Computed values

With DFT-HSE06, we obtain for a Si-site vacancy in zinc blende SiGe (ordered phase of the alloy, minimum-energy defect configuration at each q) (remark: the spin is unsure; not checked against measurements) a transition level above valence band (+1/0) of 0.13 eV, a pressure coefficient of the transition level's height above the valence band (+1/0) of -71 meV/GPa and a pressure coefficient of the transition level's depth below the conduction band (+1/0) of 53 meV/GPa.

Calculations on Tc on Hf's site in monoclinic HfO2 [P21/c] (net spin 1 μB at charge -2 and 0 μB at charge -3) with DFT-HSE06 (remark: one charge is never the lowest (negative U)) yield a transition level above valence band (-2/-3) of 5.34 eV and a transition level below conduction band (-2/-3) of 0.38 eV.

With DFT-HSE06, we obtain for interstitial O in 4H-SiC [P63mc] (net spin 1 μB at charge -1 and 0 μB at charge -2, in a metastable form at charge -1) (remark: one charge is never the lowest (negative U)) a transition level above valence band (-1/-2) of 0.90 eV and a transition level below conduction band (-1/-2) of 2.24 eV.

With DFT-HSE06, we obtain for interstitial N in β-Ga2O3 [C2/m] (net spin 2 μB at charge +1 and 1 μB at charge 0, in a metastable form at charge +1) a transition level above valence band (+1/0) of 2.13 eV and a transition level below conduction band (+1/0) of 2.08 eV.

With DFT-HSE06, we obtain for Zr on W's site beside a vacancy of Se in free-standing monolayer 2H-WSe2 (remark: such values missed their lab check) a transition level above valence band (-1/-2) of 1.56 eV, a transition level below conduction band (-1/-2) of 0.52 eV and a transition level relative to the vacuum level (-1/-2) of -3.92 eV.

Calculations on substitutional W on the Ce site in fluorite CeO₂ with DD-RSH-CAM (remark: spin-orbit coupling matters here, and is left out; less sure for a partly filled d or f shell; r2SCAN misplaces the host's 4f levels) yield a transition level above valence band (+2/+1) of 3.51 eV and a transition level below conduction band (+2/+1) of 1.63 eV.

Calculations on Ru in an interstitial position in anatase (TiO₂) with DD-RSH-CAM (remark: a lower state may be missing; less sure for a partly filled d or f shell; this method missed its lab check) yield a transition level above valence band (+3/+2) of 3.10 eV, a transition level below conduction band (+3/+2) of 1.56 eV, a transition level above valence band (+2/0) of 4.39 eV and a transition level below conduction band (+2/0) of 0.27 eV.

With r2SCAN with HSE06 band edges, we obtain for substitutional La on the Nb site in ferroelectric LiNbO₃ [#161] (remark: less sure for a partly filled d or f shell; an unsure finite-size correction; the host's gap is unsure) a transition level above valence band (+4/+2) of 1.14 eV and a transition level below conduction band (+4/+2) of 3.89 eV.

Calculations on interstitial O in amorphous In-Ga-Zn oxide (In:Ga:Zn = 1:3:6) (at a site where it rests at charge 0 as a peroxide ion, with O bonded to Zn at 1.97 Å, In at 2.19 Å, and O bonded to Ga at 1.86 Å, Zn at 2.13 Å, Zn at 2.23 Å) with DFT-r2SCAN (remark: a learned potential made the glass; not checked against measurements, and a related check on crystals missed; one site in one model) yield a transition level above valence band (0/-2) of 0.41 eV.

With r2SCAN with HSE06 band edges + a hydrogenic model with r2SCAN's band mass, we obtain for substitutional Hf on the Cd site in zinc blende CdS [#216] (remark: spin-orbit coupling matters here, and is left out; less sure for a partly filled d or f shell) a transition level above valence band (+2/+1) of 2.00 eV, a transition level below conduction band (+2/+1) of 0.11 eV, a transition level above valence band (+1/0) of 2.08 eV and a transition level below conduction band (+1/0) of 0.03 eV.

With r2SCAN with HSE06 band edges + a hydrogenic model with r2SCAN's band mass, we obtain for Ti in an interstitial position in InN (remark: an unsure finite-size correction; a lower state may be missing; less sure for a partly filled d or f shell; this method missed its lab check) a transition level above valence band (+4/+3) of 0.59 eV, a transition level below conduction band (+4/+3) of 0.09 eV, a transition level above valence band (+3/+2) of 0.63 eV, a transition level below conduction band (+3/+2) of 0.05 eV, a transition level above valence band (+2/+1) of 0.66 eV and a transition level below conduction band (+2/+1) of 0.02 eV.

With DFT-r2SCAN, we obtain for Ta on Si's site in diamond cubic Si [Fd-3m] (in its lowest form at each charge) a transition level above valence band (+1/0) of 0.15 eV, a pressure coefficient of the transition level's height above the valence band (+1/0) of 54 meV/GPa and a pressure coefficient of the transition level's depth below the conduction band (+1/0) of -72 meV/GPa. In the lab, Si (Fd-3m) shows a defect level above the valence band of 0.58 eV (for Ta, donor).

With r2SCAN+rVV10 + spin-orbit coupling, we obtain for Mo on an outer site of N in free-standing monolayer MoSi2N4 (remark: such values missed their lab check) a transition level above valence band (0/-1) of 1.93 eV, a transition level below conduction band (0/-1) of -0.02 eV and a transition level relative to the vacuum level (0/-1) of -3.55 eV.

Calculations on Ta on Mo's site in free-standing monolayer MoS2 (2H) under 4% biaxial tension with DFT-HSE06 (remark: depends on the cell's size; such values missed their lab check) yield a transition level above valence band (+1/0) of -0.23 eV, a transition level below conduction band (+1/0) of 1.52 eV and a transition level relative to the vacuum level (+1/0) of -6.38 eV.

With DFT-HSE06, we obtain for Sn replacing one S atom in isolated 1L puckered SnS (remark: such values missed their lab check) a transition level above valence band (+1/0) of 0.64 eV, a transition level below conduction band (+1/0) of 1.59 eV, a transition level relative to the vacuum level (+1/0) of -4.57 eV, a transition level above valence band (0/-1) of 1.52 eV, a transition level below conduction band (0/-1) of 0.71 eV and a transition level relative to the vacuum level (0/-1) of -3.69 eV.

With DFT-HSE06, we obtain for Zn in an interstitial position in YAG (Y₃Al₅O₁₂) [#230] (remark: a lower state may be missing; the host's gap may be too narrow; this method missed its lab check) a transition level above valence band (+2/0) of 5.41 eV and a transition level below conduction band (+2/0) of 0.88 eV.

With DFT-HSE06, we obtain for Si in an interstitial position in cristobalite-like GeSe₂ [#122] (remark: a lower state may be missing; the host's gap may be too narrow; this method missed its lab check) a transition level above valence band (0/-1) of 1.44 eV, a transition level below conduction band (0/-1) of 1.04 eV, a transition level above valence band (-1/-2) of 1.72 eV and a transition level below conduction band (-1/-2) of 0.76 eV.

With dielectric-dependent range-separated hybrid r2SCAN, we obtain for P replacing one Se atom in isolated 1L puckered GeSe (remark: depends on the cell's size; such values missed their lab check) a transition level above valence band (+1/0) of 0.24 eV, a transition level below conduction band (+1/0) of 2.42 eV and a transition level relative to the vacuum level (+1/0) of -5.28 eV.

With DFT-HSE06, we obtain for substitutional S on the O site in monoclinic ZrO₂ [#14] (most stable configuration of each charge state) (remark: not checked against measurements) a transition level above valence band (0/-1) of 5.10 eV, a pressure coefficient of the transition level's height above the valence band (0/-1) of 13 meV/GPa and a pressure coefficient of the transition level's depth below the conduction band (0/-1) of -17 meV/GPa.

With DFT-HSE06, we obtain for a defect pair of substitutional Sn on the Ga site and H in an interstitial position in InGaZnO₄ [#10] (ordered cations, spin moment of 1 μB in the +1 charge state and 0 μB in the 0 charge state, with the +1 state in a metastable geometry) (remark: one charge is never the lowest (negative U); the pair isn't bound at some charges) a transition level above valence band (+1/0) of 1.27 eV and a transition level below conduction band (+1/0) of 1.75 eV.

Calculations on Sb on Al's site in ScAl7N8 [Cm] (an ordered alloy, on the 2a site with 4 N neighbours at a mean 1.91 Å) with DD-RSH-CAM yield a transition level above valence band (+2/0) of 3.57 eV and a transition level below conduction band (+2/0) of 2.45 eV.

Calculations on substitutional Ca on the Sn site in inverse spinel Zn₂SnO₄ [#91] with DD-RSH-CAM (remark: the carriers may be the host's own; a charge may not be stable; the host's gap may be too wide) yield a transition level above valence band (+2/+1) of 1.27 eV and a transition level below conduction band (+2/+1) of 3.51 eV.

With DFT-HSE06, we obtain for Ba on Ga's site in zinc-blende GaAs [F-43m] (remark: spin-orbit coupling matters here, and is left out; not checked against measurements) a transition level above valence band (0/-1) of 0.61 eV and a transition level below conduction band (0/-1) of 0.75 eV.

With dielectric-dependent range-separated hybrid r2SCAN, we obtain for As_S in free-standing monolayer 2H-WS₂ (remark: such values missed their lab check) a transition level above valence band (0/-1) of 0.96 eV, a transition level below conduction band (0/-1) of 1.97 eV and a transition level relative to the vacuum level (0/-1) of -5.47 eV.

Calculations on W in an interstitial position in In₄AsP₃ [#215] (atomically ordered alloy) with DFT-HSE06 (remark: a lower state may be missing; spin-orbit coupling matters here, and is left out; less sure for a partly filled d or f shell; this method missed its lab check) yield a transition level above valence band (+3/+2) of 0.39 eV, a transition level below conduction band (+3/+2) of 0.76 eV, a transition level above valence band (+2/+1) of 0.76 eV and a transition level below conduction band (+2/+1) of 0.39 eV.

Calculations on a single In atom inserted into an organosilicate glass network (SiCOH) with a 2:3 ratio of methyl groups to Si atoms (ensemble mean over amorphous models, lowest-energy site in each) with DD-PBE0 on r2SCAN geometries (remark: not checked against measurements; the glass is a bond-switching model) yield a transition level above valence band (+2/+1) of 1.81 eV and a transition level above valence band (+1/0) of 6.85 eV.

Calculations on substitutional La on the Si site in Si₂ON₂ [#36] with DD-RSH-CAM (remark: the carriers may be the host's own; less sure for a partly filled d or f shell; a charge may not be stable; the host's gap may be too wide; this method missed its lab check) yield a transition level above valence band (-1/-2) of 7.22 eV and a transition level below conduction band (-1/-2) of 0.89 eV.

With r2SCAN+rVV10 + spin-orbit coupling, we obtain for B-site germanium with a neighboring hydrogen adatom in a substrate-free single layer of h-BN (remark: such values missed their lab check) a transition level above valence band (+1/0) of -0.95 eV, a transition level relative to the vacuum level (+1/0) of -6.99 eV, a transition level above valence band (0/-1) of 5.13 eV and a transition level relative to the vacuum level (0/-1) of -0.91 eV.

With DFT-HSE06, we obtain for Al on La's site next to interstitial H in hexagonal La2O3 [P-3m1] (in its lowest form at each charge) (remark: not checked against measurements) a transition level above valence band (+1/-1) of 3.60 eV, a pressure coefficient of the transition level's height above the valence band (+1/-1) of 2 meV/GPa and a pressure coefficient of the transition level's depth below the conduction band (+1/-1) of 3 meV/GPa.

Calculations on C in an interstitial position in GeSi₃ [#115] (atomically ordered alloy) with DFT-HSE06 (remark: a lower state may be missing; a charge may not be stable; this method missed its lab check) yield a transition level above valence band (0/-1) of 0.91 eV and a transition level below conduction band (0/-1) of 0.02 eV.

With DFT-HSE06, we obtain for C in an interstitial position in CdI2-type HfS₂ (remark: a lower state may be missing; this method missed its lab check) a transition level above valence band (+4/+3) of 0.43 eV, a transition level below conduction band (+4/+3) of 1.40 eV, a transition level above valence band (+3/0) of 0.64 eV and a transition level below conduction band (+3/0) of 1.20 eV.

Calculations on substitutional Sn on the Se site in 2H-MoSe₂ [#194] with r2SCAN+rVV10 with HSE06 band edges yield a transition level above valence band (0/-1) of 0.64 eV, a transition level below conduction band (0/-1) of 0.75 eV, a transition level above valence band (-1/-2) of 0.98 eV and a transition level below conduction band (-1/-2) of 0.41 eV.